{"formula": "Al6 As5 P1", "sg": "R3", "xc": "PET-MAD-S 1.6 (machine-learned potential)", "min. optical phonon freq. at Γ (imag. as negative) [cm^-1]": 81.44}
{"formula": "Al1 Co1 Cr3 Se8 Zn1", "sg": "R3m", "xc": "MACE-MPA-0 (machine-learned potential)", "remark": "not the ground state", "min. optical phonon freq. at Γ (imag. as negative) [cm^-1]": 80.38}
{"formula": "Al2 O9 Ti1 Y3", "sg": "P-3m1", "xc": "MACE-MPA-0 (machine-learned potential)", "min. optical phonon freq. at Γ (imag. as negative) [cm^-1]": -210.7}
{"formula": "Ag3 Ni4", "sg": "I4/mmm", "xc": "r²SCAN", "min. optical phonon freq. at Γ (imag. as negative) [cm^-1]": 60.43}
{"formula": "Cu6 Hf1 Mg3 Ti2", "sg": "Cmmm", "xc": "MACE-MPA-0 (machine-learned potential)", "min. optical phonon freq. at Γ (imag. as negative) [cm^-1]": 59.68}
{"formula": "urea (CH4N2O)", "sg": "P-421m", "xc": "rVV10", "min. optical phonon freq. at Γ (imag. as negative) [cm^-1]": 38.61}
{"formula": "Mg2 N4 Si1 Sn1", "sg": "I-4", "case": "-4.5% equibiaxial strain in (001), other strain components zero", "xc": "r²SCAN", "min. optical phonon freq. at Γ (imag. as negative) [cm^-1]": 226.5, "mean electronic dielectric constant ε∞": 4.637, "orientationally averaged refractive index in the long-wavelength limit": 2.154, "birefringence (ne − no)": 0.077}
{"formula": "Bi1 P1 Te1", "sg": "Pnma", "xc": "PBEsol", "min. optical phonon freq. at Γ (imag. as negative) [cm^-1]": 19.83}
{"formula": "Fe2 Ga2 Ir2 Ti1 Zr1", "sg": "P-4m2", "xc": "MACE-MPA-0 (machine-learned potential)", "min. optical phonon freq. at Γ (imag. as negative) [cm^-1]": 89.30}
{"formula": "PtCuGaAl", "sg": "F-43m", "xc": "PET-OMat-S (machine-learned potential)", "min. optical phonon freq. at Γ (imag. as negative) [cm^-1]": 90.33}
{"formula": "KNbN2", "sg": "Fd-3m", "xc": "PBEsol", "min. optical phonon freq. at Γ (imag. as negative) [cm^-1]": -179.0, "mean electronic dielectric constant ε∞": 6.965, "orientationally averaged refractive index in the long-wavelength limit": 2.639, "birefringence (ne − no)": 0.000}
{"formula": "AuCo2InSn4", "sg": "P-3m1", "xc": "PBEsol", "min. optical phonon freq. at Γ (imag. as negative) [cm^-1]": 59.54}